Calculated properties

Crystal	Symmetry	Method	Remark	Result
skippenite (Bi2TeSe2)	-	HSE06+SOC	-	undoped conductivity over relaxation time (a, 300 K) 0.048 ×10¹⁸ per Ω m s; undoped conductivity over relaxation time (a, 600 K) 0.93 ×10¹⁸ per Ω m s; undoped conductivity over relaxation time (a, 900 K) 3.0 ×10¹⁸ per Ω m s; undoped conductivity over relaxation time (c, 300 K) 0.0057 ×10¹⁸ per Ω m s; undoped conductivity over relaxation time (c, 600 K) 0.12 ×10¹⁸ per Ω m s; undoped conductivity over relaxation time (c, 900 K) 0.46 ×10¹⁸ per Ω m s
Ba1 Li2 Si1	Pmmn	r2SCAN+SOC	The undoped crystal's own electrons and holes change the coefficient by 10 μV/K or more up to 10²⁰ per cm³ at 300 K, up to 10²⁰ at 600 K and up to 10²⁰ at 900 K, and the second set's often at heavier doping and lower temperature too. Those values hang on the overlap, and on giving electrons and holes the same relaxation time. r2SCAN can close a real gap. HSE06 gives these bands no gap	undoped conductivity over relaxation time (300 K) 13 ×10¹⁸ per Ω m s; undoped conductivity over relaxation time (600 K) 15 ×10¹⁸ per Ω m s; undoped conductivity over relaxation time (900 K) 18 ×10¹⁸ per Ω m s